Simulation summary

W7Ni6 (R-3m), (10-11) surface, 12.2 Å film by PET-OMat-S (machine-learned potential) → surface formation energy 3.0 J m⁻²
Ca2ZnO3 (Cmc21), (100) face, 11.2 Å film by rigid-ion Morse (force field) → surface formation energy 0.8 J m⁻²
Ir2Cu3Al3 (P3m1), (11-20) surface, 6.2 Å film by SevenNet-0 (machine-learned potential) → surface formation energy 1.4 J m⁻²
ilmenite-type ZnTiO3 (R-3), (10-11) face, 16.7 Å film by HISS (remark: doubtful: it includes the strain energy of another functional's geometry) → surface formation energy 1.2 J m⁻²
fluorite CaF2, (311) face, 4.9 Å film by SG4 (remark: doubtful: it includes the strain energy of another functional's geometry) → surface formation energy 1.0 J m⁻²; vs experiment: CaF2 (fluorite, Fm-3m): surface energy 0.45 J/m² (controlled cleavage)
PtCu2Al (I-4m2), (100) face, 5.6 Å film by SevenNet-l3i5 (machine-learned potential) → surface formation energy 1.6 J m⁻²
ordered InP0.25As0.75 (Pmn21), (110) face, 8.3 Å film by PET-MAD-S 1.6+D3(BJ) (machine-learned potential) → surface formation energy 0.9 J m⁻²
Y4ZnGa3 (Imm2), (100) surface, 7.9 Å film by HSE (remark: doubtful: it includes the strain energy of another functional's geometry) → surface formation energy 1.2 J m⁻²